compound & space group & case & method & remark & result \\
\hline
NbSe2 & P63/mmc & sheet, 3 layers & LDA (VWN) & - & density of states within about 0.2 eV of the Fermi energy 0.870 states/eV per atom \\
intermetallic LiAg & #194 & - & DFT-PBE & - & density of states within about 0.2 eV of the Fermi energy 0.318 states/eV per atom; mean Fermi velocity ⟨v$_{F}$⟩ 10.29 10⁵ m/s \\
intermetallic PdNi$_{3}$ & #59 & (1 0 0) facet, 8.3 Å slab & DFT (LDA) & - & density of states within about 0.2 eV of the Fermi energy 1.984 states/eV per atom; electron spin polarization in an energy window around E$_{F}$ -80.31 %; maximum spin magnetic moment on a single atom 0.716 μB \\
tungsten germanide WGe & #198 & - & DFT-PBEsol & - & density of states within about 0.2 eV of the Fermi energy 0.643 states/eV per atom \\
ordered Zr$_{0.5}$Ti$_{0.5}$Ge$_{0.5}$Si$_{1.5}$ & #5 & (1 0 0) facet, 6.5 Å slab & DFT-PBE & - & density of states within about 0.2 eV of the Fermi energy 0.595 states/eV per atom \\
hcp Ru & P63/mmc & (10-10) surface, 9.3 Å film & DFT (LDA) & - & density of states within about 0.2 eV of the Fermi energy 1.241 states/eV per atom \\
NiAuSn8 & C222 & (010) surface, 5.8 Å film & DFT (r2SCAN) & doubtful & density of states within about 0.2 eV of the Fermi energy 0.163 states/eV per atom \\
NbPS & #71 & (0 0 1) facet, 11.9 Å slab & DFT (LDA) & - & density of states within about 0.2 eV of the Fermi energy 0.325 states/eV per atom \\
CrGeTe$_{2}$ & #58 & (0 0 1) facet, 6.1 Å slab & DFT-PBEsol & - & density of states within about 0.2 eV of the Fermi energy 0.496 states/eV per atom; electron spin polarization in an energy window around E$_{F}$ 55.52 %; maximum spin magnetic moment on a single atom 3.717 μB \\
intermetallic Cu$_{2}$MnSn & #63 & (0 0 1) facet, 6.5 Å slab & DFT-PBEsol & - & density of states within about 0.2 eV of the Fermi energy 0.541 states/eV per atom; maximum spin magnetic moment on a single atom 3.714 μB \\
intermetallic LuAl$_{3}$ & #194 & (10$\bar{1}$0) facet, 10.5 Å slab & DFT (LDA) & - & density of states within about 0.2 eV of the Fermi energy 0.436 states/eV per atom \\
TaGe$_{2}$Sb & #160 & - & PW91 & - & density of states within about 0.2 eV of the Fermi energy 0.557 states/eV per atom; mean Fermi velocity ⟨v$_{F}$⟩ 3.792 10⁵ m/s \\